alpha-quartz silicon(IV) oxide, N replacing O paired with Mg replacing Si, ground-state configuration in each charge state / DD-r²SCAN (remark: depends on the cell's size; its two charges lie on unlike sites or axes; not checked against measurements) / pressure derivative of the (+1/0) level position above the valence-band maximum -1 meV/GPa / linear pressure coefficient of E_CBM − ε(+1/0) 130 meV/GPa
rhombohedral lanthanum aluminum oxide, Fe replacing Al, ground-state configuration in each charge state / DD-r²SCAN (remark: rough, as the host's stress is far from linear; the spin is unsure; not checked against measurements) / pressure derivative of the (+1/0) level position above the valence-band maximum 42 meV/GPa / linear pressure coefficient of E_CBM − ε(+1/0) -50 meV/GPa